DFT results

Task: estimate the r²SCAN+rVV10//rev-vdW-DF2 result for the reaction Rh(EtCp)(chd)* + O* → Rh(cyclo[C(CHCH3)CHCHCHCH])(chd)* + OH* on Rh(100) (chd: 1,3-cyclohexadiene) (remark: the same calculation in rev-vdW-DF2 missed its lab check).
Answer: E<sub>act</sub> vs. separately adsorbed reactants 0.97 eV